Computed values

The silicon-indium pair (SiHf–InHf) in monoclinic HfO2 (#14) (charge -1, atom: O with 1 Si at 1.63 Å, 1 Hf at 2.04 Å and 1 In at 2.23 Å, 1.6 Å from the defect) was studied in r²SCAN ΔSCF (remark: such values missed their lab check), where its ΔEB(O 1s) relative to the same site in the perfect lattice equals 0.61 eV, its O 1s XPS chemical shift vs. the mean of all oxygen sites in the defect-free crystal equals 0.36 eV, its initial-state O 1s binding-energy shift with respect to the corresponding site in the pristine crystal equals 0.15 eV and its core-hole screening component of the oxygen 1s XPS chemical shift vs. the same crystallographic site in the defect-free crystal equals 0.46 eV.